Relaxed structures from a DFT study of these cases:
- an O vacancy with added H and F near the interface of amorphous Al2O3 on β-Ga2O3(-201)
- an O vacancy near the interface of amorphous Al2O3 on β-Ga2O3(-201)

They can include metastable forms and reference structures, such as a clean host or a free molecule. Learned potentials proposed many of the starting structures, and made any amorphous part.

A periodic cell (Al48FGa60HO161, charge +1, net moment 1 μB), relaxed in r2SCAN:
271
Lattice="10.5862 0 0 0.3246 10.5813 0 0 0 25.3893" pbc="T T T"
Al 0.465 9.925 0.021
Ga 5.976 8.672 0.12
Ga 3.685 6.652 0.206
Ga 9.887 2.248 0.337
Ga 7.834 0.133 0.41
Ga 1.697 4.228 0.432
O 3.385 4.85 0.814
O 5.452 6.936 0.782
O 7.608 9.069 1.037
O 0.989 2.669 1.088
O 6.217 4.008 1.146
O 0.401 5.504 1.069
O 4.769 9.945 1.094
O 9.595 0.462 1.177
O 3.892 1.903 1.227
O 8.393 6.124 1.153
O 6.662 1.423 1.259
O 2.617 7.685 1.275
O 10.494 8.483 1.301
O 1.852 10.425 1.308
O 8.831 3.371 1.415
Ga 6.467 5.875 2.003
Ga 4.355 3.753 2.065
Ga 2.087 1.592 2.217
Ga 1.045 7.18 2.227
Ga 8.698 8.011 2.171
Ga 3.22 9.27 2.151
Ga 5.076 0.785 2.405
Ga 7.282 2.886 2.466
Ga 9.396 4.935 2.464
Ga 10.851 10.107 2.619
O 4.952 5.298 3.118
O 2.783 3.195 3.152
O 9.902 6.703 3.25
O 7.132 7.347 3.152
O 3.323 0.382 3.288
O 5.522 2.518 3.326
O 7.677 4.627 3.346
O 2.075 6.03 3.417
O 4.288 8.19 3.411
O 1.496 8.828 3.399
O 0.635 1.07 3.494
O 9.273 9.43 3.452
O 6.455 10.252 3.507
O 8.321 1.767 3.622
O 10.522 3.931 3.592
Ga 3.791 6.492 3.924
Ga 1.678 4.348 4.031
Ga 5.993 8.527 3.993
Ga 7.802 0.084 4.128
Ga 10.014 2.257 4.145
Ga 3.189 0.536 5.138
Ga 9.756 6.889 5.111
Ga 5.39 2.652 5.175
Ga 7.553 4.784 5.177
Ga 1.38 8.969 5.233
O 4.889 0.973 5.726
O 0.843 7.296 5.747
O 7.077 3.11 5.797
O 9.248 5.221 5.756
O 3.659 6.621 5.845
O 3.059 9.455 5.763
O 4.226 3.846 5.912
O 1.509 4.491 5.907
O 6.407 5.979 5.921
O 8.611 8.063 5.932
O 5.859 8.727 5.887
O 7.691 0.25 5.981
O 2.048 1.728 5.958
O 9.839 2.426 6.018
O 10.791 10.183 5.99
Ga 8.089 1.949 6.939
Ga 2.698 3.254 6.947
Ga 10.386 4.173 6.878
Ga 4.834 5.405 6.887
Ga 1.917 6.258 6.94
Ga 7.046 7.513 6.92
Ga 4.103 8.364 6.925
Ga 0.512 1.137 6.995
Ga 9.242 9.572 6.974
Ga 6.244 10.478 6.963
O 9.315 0.815 8.023
O 6.553 1.447 8.003
O 0.885 2.909 7.996
O 3.103 5.021 7.961
O 0.36 5.654 7.984
O 5.287 7.13 7.96
O 2.55 7.778 7.965
O 7.472 9.244 7.984
O 4.732 9.883 8
O 8.682 3.635 8.126
O 1.542 0.073 8.235
O 3.704 2.193 8.2
O 5.851 4.343 8.172
O 8.084 6.47 8.195
O 10.273 8.537 8.236
Ga 5.391 2.656 8.736
Ga 3.249 0.5 8.761
Ga 7.424 4.921 8.84
Ga 9.797 6.844 8.771
Ga 1.399 8.956 8.766
H 9.117 3.348 8.947
Ga 2.993 5.163 9.825
Ga 5.163 7.279 9.821
Ga 7.368 9.344 9.842
Ga 9.237 0.848 9.889
Ga 0.849 3.008 9.867
O 0.341 1.33 10.431
O 2.522 3.478 10.408
O 4.681 5.605 10.424
O 6.866 7.67 10.425
O 9.047 9.776 10.463
O 3.162 0.644 10.632
O 5.287 2.809 10.611
O 10.194 4.18 10.594
O 1.829 6.332 10.648
O 9.669 6.957 10.65
O 4.021 8.455 10.631
O 1.276 9.077 10.634
O 8.079 2.066 10.68
O 7.456 4.882 10.692
O 6.257 10.564 10.676
Ga 1.405 0.256 11.623
Ga 6.432 1.606 11.562
Ga 10.127 8.688 11.649
Ga 4.672 9.98 11.641
Ga 3.539 2.414 11.66
Ga 8.677 3.641 11.706
Ga 5.682 4.556 11.714
Ga 0.268 5.74 11.656
Ga 7.894 6.61 11.702
Ga 2.47 7.859 11.656
O 10.739 10.243 12.624
O 4.791 1.174 12.706
O 2.013 1.799 12.651
O 6.939 3.248 12.73
O 4.141 3.95 12.673
O 6.334 6.059 12.729
O 8.565 8.141 12.669
O 2.901 9.606 12.675
O 1.307 4.67 12.829
O 9.123 5.38 12.761
O 0.695 7.517 12.785
F 7.609 0.363 12.893
O 9.748 2.556 12.856
O 3.461 6.836 12.946
O 5.71 8.892 12.853
Ga 9.411 0.881 13.441
Ga 0.864 3.005 13.409
Ga 2.968 5.144 13.458
Ga 5.146 7.252 13.483
Ga 7.38 9.17 13.511
Al 2.789 9.732 14.447
Al 4.677 1.197 14.519
Al 6.898 3.36 14.543
Al 9.144 5.49 14.594
Al 0.567 7.636 14.608
O 4.453 10.142 14.935
O 6.324 1.72 14.962
O 1.282 0.257 15.128
O 8.557 3.867 15.061
O 0.193 5.963 15.109
O 9.072 0.953 15.205
O 0.744 2.92 15.233
O 5.677 4.51 15.207
O 2.164 8.237 15.17
O 2.884 5.039 15.263
O 8.012 6.681 15.301
O 5.34 7.364 15.325
O 7.271 9.491 15.282
O 3.536 2.298 15.351
O 9.98 8.748 15.411
Al 6.441 6.053 15.923
Al 1.86 1.711 16.016
Al 4.066 3.887 16.103
Al 7.291 0.681 16.152
Al 9.645 2.752 16.24
Al 5.548 9.043 16.192
Al 10.483 10.339 16.225
Al 1.363 5.149 16.453
Al 8.467 8.277 16.467
O 7.962 2.272 17.038
Al 2.337 8.307 16.984
O 5.635 0.134 17.052
O 0.099 1.376 17.131
O 10.477 4.176 17.195
O 1.499 6.776 17.341
O 3.948 9.049 17.262
O 8.72 10.201 17.256
O 2.652 4.159 17.426
O 6.944 5.237 17.393
O 6.751 8.081 17.35
O 2.602 1.035 17.548
O 1.042 9.468 17.457
O 5.098 3.502 17.663
O 9.313 7.171 17.713
Al 4.09 0.143 17.926
Al 6.974 3.392 18.099
Al 1.076 0.438 18.304
Al 8.218 5.918 18.38
Al 3.813 4.099 18.726
Al 0.335 7.393 18.709
Al 7.794 0.507 18.859
Al 10.222 4.083 18.933
O 8.467 4.227 18.991
Al 6.625 8.246 19.131
O 6.63 1.888 19.161
O 10.705 5.724 19.563
O 2.103 7.886 19.61
O 4.372 0.427 19.668
O 4.177 5.547 19.655
O 7.483 6.782 19.73
O 4.92 8.323 19.711
O 7.547 9.606 19.724
O 9.159 0.666 19.896
O 0.478 2.845 19.852
O 10.303 8.565 19.925
O 1.179 0.151 19.965
O 3.491 2.917 19.997
Al 3.607 7.157 20.118
Al 5.218 2.048 20.279
Al 1.947 3.047 20.824
Al 4.415 9.696 20.8
Al 10.54 1.252 20.916
Al 1.235 9.081 20.857
Al 9.066 9.577 20.884
O 5.82 3.701 20.956
Al 5.035 5.28 21.336
Al 0.331 5.8 21.314
Al 7.991 6.473 21.407
O 1.67 4.638 21.669
O 9.247 5.217 21.84
O 4.09 6.84 21.8
O 2.917 9.401 21.767
O 8.651 8.01 21.931
O 10.608 10.216 21.928
O 5.405 1.455 21.971
O 1.578 1.802 21.957
O 0.913 7.309 21.996
O 6.409 6.218 22.08
O 5.549 9.296 22.084
O 9.504 2.19 22.235
O 8.151 10.532 22.317
Al 6.166 0.048 22.745
Al 5.614 3.116 22.757
O 4.295 4.384 22.756
Al 5.486 7.622 22.829
Al 8.897 3.714 22.896
Al 9.264 0.631 23.218
Al 2.657 4.74 23.169
O 7.198 3.686 23.482
Al 3.106 9.391 23.558
Al 1.745 1.7 23.681
Al 0.984 7.354 23.732
Al 8.629 8.271 23.681
O 6.921 7.944 23.994
O 3.061 0.511 24.099
O 2.069 3.387 24.15
O 2.194 6.112 24.212
O 9.872 7.022 24.236
O 4.269 8.138 24.186
O 1.528 8.936 24.261
O 0.243 1.012 24.359
O 5.276 2.401 24.401
O 9.759 4.122 24.41
O 9.414 9.712 24.405
O 6.21 10.482 24.501
O 8.266 1.659 24.672
Al 4.496 0.955 25.138
Al 6.824 2.865 25.136
Al 9.587 5.639 25.29

A periodic cell (Al48FGa60HO161, charge +2), relaxed in r2SCAN:
271
Lattice="10.5862 0 0 0.3246 10.5813 0 0 0 25.3893" pbc="T T T"
Al 0.46 9.936 0.027
Ga 5.971 8.679 0.124
Ga 3.678 6.659 0.209
Ga 9.879 2.258 0.344
Ga 7.829 0.141 0.419
Ga 1.687 4.239 0.433
O 3.373 4.859 0.83
O 5.443 6.945 0.796
O 0.981 2.68 1.097
O 0.393 5.516 1.081
O 7.598 9.079 1.053
O 4.763 9.948 1.108
O 9.589 0.47 1.186
O 3.88 1.911 1.235
O 6.208 4.017 1.158
O 8.383 6.131 1.169
O 6.652 1.426 1.272
O 2.612 7.687 1.29
O 10.483 8.491 1.32
O 1.846 10.429 1.317
O 8.82 3.379 1.425
Ga 6.457 5.881 2.013
Ga 4.34 3.759 2.073
Ga 2.077 1.6 2.221
Ga 1.036 7.18 2.232
Ga 8.689 8.023 2.186
Ga 3.213 9.276 2.152
Ga 5.073 0.787 2.403
Ga 7.271 2.893 2.471
Ga 9.381 4.941 2.474
Ga 10.84 10.111 2.628
O 4.942 5.303 3.134
O 2.772 3.201 3.176
O 7.123 7.354 3.168
O 3.317 0.385 3.292
O 5.506 2.524 3.329
O 9.892 6.71 3.263
O 7.666 4.627 3.367
O 2.062 6.039 3.441
O 4.277 8.2 3.433
O 1.488 8.832 3.411
O 0.63 1.072 3.501
O 9.26 9.445 3.475
O 6.443 10.266 3.535
O 8.311 1.777 3.628
O 10.511 3.936 3.595
Ga 3.782 6.498 3.929
Ga 1.659 4.355 4.049
Ga 5.986 8.536 3.997
Ga 10.007 2.262 4.141
Ga 7.791 0.104 4.15
Ga 3.18 0.532 5.13
Ga 9.755 6.877 5.118
Ga 5.368 2.655 5.167
Ga 7.556 4.757 5.202
Ga 1.382 8.959 5.237
O 4.869 0.982 5.739
O 7.045 3.087 5.806
O 9.247 5.218 5.762
O 0.833 7.298 5.771
O 3.054 9.46 5.786
O 4.226 3.847 5.943
O 1.487 4.496 5.926
O 6.412 5.968 5.937
O 3.664 6.624 5.858
O 8.612 8.053 5.95
O 5.862 8.726 5.904
O 7.669 0.269 6.013
O 2.052 1.717 5.963
O 9.852 2.387 6.004
O 10.79 10.166 5.996
Ga 2.661 3.269 6.933
Ga 4.844 5.406 6.904
Ga 1.906 6.237 6.933
Ga 7.06 7.481 6.931
Ga 4.101 8.361 6.93
Ga 6.242 10.476 6.926
Ga 0.493 1.143 6.966
Ga 8.093 2.018 7.024
Ga 10.281 4.137 6.972
Ga 9.239 9.581 6.964
O 9.29 0.774 8.025
O 0.905 2.901 7.982
O 8.726 3.553 8.049
O 3.113 5.038 7.968
O 0.37 5.638 8.016
O 5.288 7.151 7.969
O 2.541 7.778 7.973
O 7.476 9.221 7.983
O 4.735 9.911 8.018
O 6.499 1.416 8.085
O 1.508 0.08 8.235
O 3.678 2.224 8.203
O 5.887 4.382 8.207
O 8.086 6.444 8.24
O 10.251 8.534 8.256
Ga 3.206 0.527 8.71
Ga 5.357 2.724 8.702
Ga 7.584 4.773 8.796
Ga 9.804 6.828 8.774
Ga 1.383 8.956 8.755
H 5.789 0.409 9.668
Ga 0.784 3.065 9.823
Ga 2.973 5.184 9.818
Ga 5.171 7.277 9.818
Ga 7.53 9.197 9.808
Ga 9.216 0.913 9.866
O 0.319 1.38 10.42
O 2.48 3.504 10.384
O 4.661 5.619 10.429
O 6.868 7.653 10.453
O 9.083 9.818 10.484
O 6.314 10.562 10.525
O 3.188 0.654 10.603
O 5.278 2.785 10.599
O 10.217 4.245 10.632
O 1.829 6.364 10.646
O 4.04 8.467 10.637
O 1.291 9.106 10.63
O 8.056 2.062 10.735
O 7.467 4.869 10.68
O 9.678 6.99 10.655
Ga 1.384 0.294 11.595
Ga 3.52 2.455 11.603
Ga 6.449 1.712 11.673
Ga 8.702 3.669 11.676
Ga 5.691 4.593 11.692
Ga 0.284 5.766 11.676
Ga 7.921 6.596 11.707
Ga 2.472 7.872 11.652
Ga 10.151 8.708 11.661
Ga 4.598 9.988 11.684
O 2.029 1.818 12.621
O 4.151 3.957 12.643
O 10.745 10.276 12.619
O 4.837 1.142 12.668
O 6.934 3.292 12.75
O 6.341 6.084 12.712
O 8.571 8.163 12.653
O 2.894 9.633 12.669
O 9.758 2.583 12.845
O 1.334 4.695 12.834
O 9.132 5.41 12.766
O 0.71 7.543 12.789
O 5.749 8.93 12.789
F 7.594 0.372 12.853
O 3.479 6.859 12.935
Ga 9.413 0.912 13.433
Ga 0.879 3.028 13.399
Ga 2.997 5.161 13.461
Ga 5.163 7.291 13.458
Ga 7.402 9.175 13.527
Al 4.684 1.21 14.513
Al 2.781 9.753 14.452
Al 6.905 3.393 14.572
Al 9.149 5.519 14.601
Al 0.572 7.657 14.623
O 6.328 1.741 14.935
O 4.457 10.152 14.897
O 1.281 0.289 15.112
O 8.569 3.896 15.053
O 0.2 5.984 15.105
O 9.062 0.964 15.188
O 0.75 2.943 15.218
O 5.678 4.545 15.205
O 2.166 8.26 15.173
O 3.542 2.317 15.33
O 2.899 5.063 15.261
O 8.012 6.713 15.29
O 5.353 7.405 15.293
O 7.269 9.518 15.279
O 9.976 8.771 15.407
Al 6.442 6.092 15.928
Al 1.86 1.736 16.011
Al 4.071 3.905 16.105
Al 7.286 0.712 16.153
Al 9.648 2.786 16.238
Al 5.543 9.07 16.189
Al 10.477 10.364 16.223
Al 1.369 5.169 16.455
Al 8.469 8.3 16.479
O 5.62 0.166 17.026
O 7.949 2.312 17.002
Al 2.333 8.332 16.997
O 0.091 1.403 17.118
O 10.482 4.197 17.192
O 3.947 9.078 17.248
O 1.494 6.797 17.336
O 6.742 8.099 17.343
O 8.711 10.228 17.255
O 2.656 4.171 17.417
O 6.949 5.261 17.387
O 1.041 9.503 17.447
O 2.598 1.062 17.541
O 5.1 3.52 17.657
O 9.311 7.188 17.713
Al 4.085 0.169 17.926
Al 6.974 3.408 18.097
Al 1.068 0.471 18.305
Al 8.222 5.929 18.384
Al 3.812 4.11 18.727
Al 0.334 7.4 18.719
Al 7.791 0.508 18.876
Al 10.224 4.092 18.934
O 8.468 4.233 18.981
O 6.633 1.896 19.148
Al 6.617 8.25 19.135
O 10.7 5.733 19.565
O 2.101 7.9 19.599
O 4.376 0.437 19.666
O 4.171 5.558 19.654
O 7.481 6.788 19.731
O 4.912 8.334 19.707
O 7.543 9.607 19.726
O 0.481 2.85 19.845
O 9.158 0.674 19.902
O 10.301 8.576 19.927
O 1.177 0.164 19.963
O 3.49 2.924 19.991
Al 3.6 7.167 20.121
Al 5.223 2.058 20.28
Al 1.948 3.054 20.825
Al 4.412 9.707 20.801
Al 10.539 1.261 20.925
Al 1.234 9.096 20.857
Al 9.065 9.579 20.895
O 5.82 3.71 20.953
Al 5.03 5.288 21.337
Al 0.327 5.805 21.32
Al 7.986 6.48 21.412
O 1.666 4.644 21.67
O 9.243 5.223 21.843
O 4.084 6.848 21.802
O 2.914 9.409 21.767
O 8.649 8.016 21.936
O 10.606 10.223 21.932
O 5.407 1.463 21.972
O 1.573 1.81 21.959
O 0.913 7.314 21.998
O 6.404 6.227 22.082
O 5.545 9.304 22.086
O 9.501 2.198 22.242
O 8.147 10.536 22.323
Al 6.162 0.055 22.751
Al 5.611 3.124 22.759
O 4.289 4.389 22.754
Al 5.481 7.63 22.832
Al 8.894 3.723 22.904
Al 9.259 0.639 23.224
Al 2.652 4.747 23.171
O 7.194 3.696 23.487
Al 3.1 9.398 23.561
Al 1.738 1.709 23.684
Al 0.979 7.361 23.735
Al 8.625 8.279 23.687
O 6.916 7.952 24
O 3.054 0.519 24.103
O 2.063 3.396 24.155
O 2.19 6.118 24.22
O 9.867 7.031 24.245
O 4.263 8.144 24.193
O 1.523 8.942 24.269
O 0.236 1.021 24.367
O 5.271 2.412 24.406
O 9.753 4.131 24.422
O 9.408 9.72 24.414
O 6.2 10.49 24.508
O 8.257 1.668 24.683
Al 4.487 0.968 25.138
Al 6.818 2.878 25.139
Al 9.579 5.65 25.301

A periodic cell (Al48FGa60HO161, charge +2), relaxed in r2SCAN:
271
Lattice="10.5862 0 0 0.3246 10.5813 0 0 0 25.3893" pbc="T T T"
Al 0.467 9.928 0.025
Ga 5.979 8.673 0.124
Ga 3.686 6.653 0.206
Ga 9.888 2.252 0.341
Ga 7.837 0.135 0.418
Ga 1.695 4.232 0.43
O 3.382 4.854 0.825
O 5.452 6.94 0.795
O 0.99 2.674 1.095
O 0.4 5.51 1.078
O 7.605 9.074 1.051
O 4.77 9.944 1.106
O 9.598 0.464 1.184
O 3.887 1.905 1.233
O 6.216 4.01 1.151
O 8.393 6.129 1.164
O 6.66 1.421 1.268
O 2.622 7.681 1.287
O 10.492 8.486 1.317
O 1.856 10.425 1.317
O 8.833 3.374 1.424
Ga 6.469 5.877 2.01
Ga 4.349 3.754 2.07
Ga 2.087 1.597 2.222
Ga 1.045 7.176 2.229
Ga 8.698 8.018 2.184
Ga 3.222 9.27 2.153
Ga 5.081 0.783 2.401
Ga 7.28 2.89 2.465
Ga 9.395 4.94 2.466
Ga 10.85 10.107 2.626
O 4.953 5.297 3.13
O 2.78 3.199 3.172
O 7.134 7.351 3.169
O 3.331 0.384 3.298
O 5.514 2.519 3.325
O 9.901 6.709 3.263
O 7.676 4.633 3.35
O 2.071 6.035 3.438
O 4.289 8.195 3.43
O 1.501 8.827 3.404
O 0.639 1.07 3.497
O 9.27 9.441 3.472
O 6.452 10.263 3.532
O 8.32 1.773 3.622
O 10.52 3.938 3.593
Ga 3.793 6.493 3.923
Ga 1.669 4.352 4.05
Ga 5.996 8.533 4
Ga 7.8 0.1 4.145
Ga 10.015 2.263 4.129
Ga 3.214 0.527 5.14
Ga 9.764 6.881 5.12
Ga 5.382 2.657 5.163
Ga 7.563 4.78 5.181
Ga 1.401 8.953 5.229
O 4.9 0.985 5.759
O 7.063 3.107 5.77
O 9.254 5.22 5.763
O 0.845 7.295 5.768
O 3.07 9.455 5.78
O 4.233 3.842 5.939
O 1.491 4.492 5.928
O 6.423 5.977 5.937
O 3.673 6.616 5.85
O 5.877 8.729 5.902
O 7.693 0.276 6.006
O 2.071 1.717 5.956
O 9.868 2.393 5.997
O 8.624 8.06 5.957
O 10.812 10.163 5.98
Ga 2.673 3.263 6.938
Ga 4.852 5.404 6.895
Ga 1.913 6.231 6.93
Ga 7.061 7.504 6.935
Ga 4.122 8.361 6.92
Ga 0.526 1.131 6.95
Ga 8.119 2.033 6.963
Ga 10.293 4.142 6.976
Ga 9.255 9.583 6.96
Ga 6.273 10.494 6.974
O 9.341 0.764 7.991
O 0.908 2.897 7.987
O 3.112 5.024 7.965
O 0.366 5.648 8.019
O 5.297 7.142 7.959
O 2.565 7.763 7.965
O 7.481 9.258 8.003
O 4.749 9.897 8.009
O 6.585 1.486 8.068
O 8.72 3.549 8.059
O 1.539 0.071 8.239
O 3.684 2.203 8.204
O 5.878 4.371 8.2
O 8.091 6.464 8.226
O 10.279 8.548 8.253
Ga 3.246 0.504 8.748
Ga 5.354 2.697 8.698
Ga 1.42 8.942 8.749
Ga 7.571 4.805 8.752
Ga 9.802 6.854 8.772
H 7.711 2.303 9.695
Ga 9.384 0.736 9.81
Ga 0.791 3.059 9.829
Ga 2.979 5.173 9.815
Ga 5.178 7.273 9.807
Ga 7.369 9.363 9.85
O 0.366 1.362 10.436
O 2.488 3.494 10.394
O 4.665 5.614 10.412
O 6.866 7.691 10.425
O 8.082 2.01 10.547
O 9.052 9.778 10.481
O 3.173 0.649 10.626
O 5.311 2.803 10.596
O 10.218 4.228 10.648
O 1.837 6.355 10.643
O 4.034 8.455 10.619
O 1.285 9.089 10.623
O 7.475 4.845 10.652
O 9.675 6.971 10.656
O 6.268 10.576 10.707
Ga 1.423 0.261 11.619
Ga 3.506 2.434 11.635
Ga 5.684 4.561 11.65
Ga 4.667 9.968 11.639
Ga 6.352 1.593 11.657
Ga 8.704 3.742 11.735
Ga 0.297 5.769 11.667
Ga 7.897 6.628 11.671
Ga 2.487 7.867 11.651
Ga 10.139 8.684 11.657
O 2.005 1.808 12.64
O 4.154 3.952 12.637
O 10.748 10.253 12.604
O 4.759 1.177 12.718
O 6.977 3.197 12.693
O 6.343 6.046 12.685
O 8.563 8.154 12.66
O 2.906 9.604 12.667
F 7.622 0.387 12.847
O 9.732 2.534 12.782
O 1.318 4.68 12.835
O 9.116 5.407 12.766
O 0.702 7.523 12.787
O 5.718 8.887 12.843
O 3.475 6.832 12.934
Ga 9.431 0.878 13.45
Ga 0.843 3.014 13.382
Ga 2.987 5.139 13.457
Ga 5.163 7.239 13.47
Ga 7.382 9.176 13.512
Al 2.785 9.726 14.447
Al 4.661 1.194 14.541
Al 6.904 3.352 14.534
Al 9.143 5.505 14.604
Al 0.568 7.64 14.622
O 6.319 1.715 14.933
O 4.449 10.132 14.922
O 8.564 3.869 15.023
O 1.274 0.258 15.106
O 0.193 5.967 15.104
O 9.063 0.95 15.194
O 0.716 2.904 15.197
O 5.684 4.508 15.183
O 2.165 8.236 15.173
O 3.521 2.303 15.346
O 2.89 5.039 15.257
O 8.005 6.69 15.292
O 5.345 7.362 15.308
O 7.269 9.502 15.273
O 9.973 8.753 15.406
Al 6.44 6.051 15.918
Al 1.84 1.709 16.006
Al 4.062 3.885 16.106
Al 7.277 0.691 16.154
Al 9.641 2.763 16.23
Al 5.539 9.044 16.19
Al 10.472 10.341 16.23
Al 1.367 5.161 16.458
Al 8.461 8.281 16.474
O 5.618 0.149 17.027
O 7.947 2.297 16.996
Al 2.332 8.315 16.998
O 0.094 1.384 17.116
O 10.481 4.177 17.182
O 1.489 6.783 17.336
O 6.745 8.092 17.346
O 3.946 9.054 17.256
O 8.711 10.214 17.255
O 2.652 4.167 17.422
O 6.947 5.24 17.384
O 2.593 1.038 17.537
O 1.036 9.481 17.451
O 5.096 3.509 17.651
O 9.308 7.173 17.709
Al 4.082 0.149 17.925
Al 6.974 3.393 18.09
Al 1.067 0.451 18.307
Al 8.218 5.915 18.382
Al 3.813 4.103 18.726
Al 0.331 7.389 18.716
Al 7.791 0.495 18.875
Al 10.225 4.078 18.927
O 8.47 4.22 18.976
O 6.632 1.884 19.144
Al 6.619 8.24 19.136
O 10.701 5.72 19.559
O 2.102 7.886 19.599
O 4.375 0.426 19.664
O 4.176 5.549 19.653
O 7.481 6.776 19.73
O 4.915 8.323 19.71
O 7.545 9.597 19.729
O 0.483 2.838 19.841
O 9.161 0.664 19.898
O 10.301 8.563 19.925
O 1.179 0.149 19.964
O 3.492 2.914 19.988
Al 3.603 7.157 20.122
Al 5.222 2.047 20.277
Al 1.95 3.044 20.821
Al 4.415 9.697 20.802
Al 10.542 1.249 20.923
O 5.822 3.699 20.948
Al 1.235 9.081 20.857
Al 9.067 9.569 20.895
Al 5.035 5.278 21.335
Al 0.33 5.795 21.314
Al 7.989 6.47 21.41
O 1.669 4.634 21.665
O 9.246 5.213 21.839
O 4.087 6.837 21.802
O 2.916 9.398 21.767
O 8.651 8.007 21.935
O 10.608 10.212 21.931
O 5.409 1.452 21.968
O 1.576 1.8 21.956
O 0.915 7.304 21.994
O 6.408 6.217 22.082
O 5.547 9.294 22.087
O 9.505 2.188 22.239
O 8.151 10.527 22.323
Al 6.165 0.046 22.75
Al 5.614 3.113 22.755
O 4.293 4.378 22.75
Al 5.485 7.619 22.832
Al 8.898 3.713 22.9
Al 9.263 0.63 23.223
Al 2.656 4.739 23.166
O 7.197 3.685 23.482
Al 3.105 9.389 23.559
Al 1.744 1.701 23.681
Al 0.984 7.353 23.731
Al 8.629 8.272 23.685
O 6.921 7.944 23.999
O 3.059 0.51 24.1
O 2.068 3.388 24.151
O 2.193 6.108 24.216
O 9.872 7.024 24.24
O 4.267 8.133 24.192
O 1.528 8.933 24.266
O 0.242 1.012 24.364
O 5.275 2.401 24.402
O 9.758 4.124 24.417
O 9.413 9.713 24.413
O 6.204 10.481 24.506
O 8.264 1.661 24.681
Al 4.491 0.958 25.137
Al 6.822 2.868 25.134
Al 9.585 5.643 25.295
